Computed values

1. BaBi<sub>2</sub>Zn<sub>2</sub> (10-11) (P-3m1), 3.6-Å-thick slab: HSE06 calculated smallest direct gap 0.946 eV
2. Cd<sub>2</sub>SeTe<sub>2</sub>Zn (100) (I-4m2), 11.0-Å-thick slab: r²SCAN calculated smallest direct gap 1.637 eV
3. KCaBrI2 (P21/m): HSE06 (remark: doubtful: it relaxed to a cell whose proportions differ from the given one's by over 8%) calculated smallest direct gap 5.151 eV
4. FNSr<sub>2</sub> (Fd-3m): PBEsol calculated smallest direct gap 1.450 eV
5. Hg2Zn3Se4Te (R3m): r²SCAN calculated smallest direct gap 0.181 eV
6. Cd<sub>4</sub>HgS<sub>2</sub>Se<sub>3</sub> (11-20) (R3m), 8.5-Å-thick slab: TASK calculated smallest direct gap 2.235 eV
7. Al<sub>3</sub>As<sub>2</sub>InSb<sub>2</sub> (11-20) (R3m), 8.5-Å-thick slab: HSE06 calculated smallest direct gap 1.875 eV
8. Cd<sub>2</sub>S<sub>4</sub>SeZn<sub>3</sub> (100) (Imm2), 7.9-Å-thick slab: HISS calculated smallest direct gap 3.318 eV
9. H<sub>6</sub>Na<sub>2</sub>Pd (Fm-3m): HSE12s calculated smallest direct gap 4.735 eV, hole mass (harmonic mean over directions) 0.964 m_e
10. BeCd2ZnS4 (R3m), (11-20) surface, 5.8 Å film: HSE06 calculated smallest direct gap 3.182 eV
11. Al<sub>4</sub>As<sub>5</sub>Ga (100) (I-4m2), 4.0-Å-thick slab: r2SCAN+D4 calculated smallest direct gap 2.376 eV
12. Ba<sub>2</sub>CaO<sub>6</sub>U (010) (P2<sub>1</sub>/c), 6.1-Å-thick slab: r²SCAN calculated smallest direct gap 1.624 eV
13. BeH<sub>2</sub> (110) (I-42d), 5.6-Å-thick slab: HSE06 calculated smallest direct gap 5.719 eV
14. CdGeS<sub>4</sub>Tl<sub>2</sub> (001) (I-42m), 16.2-Å-thick slab: HSE06 calculated smallest direct gap 0.558 eV
15. Mo<sub>2</sub>S<sub>3</sub>Te (C2/m), two-dimensional crystal, 3 monolayers: LDA calculated smallest direct gap 1.330 eV
16. HfLa<sub>2</sub>MgO<sub>6</sub> (11-20) (R-3), 8.6-Å-thick slab: HSE06 calculated smallest direct gap 5.045 eV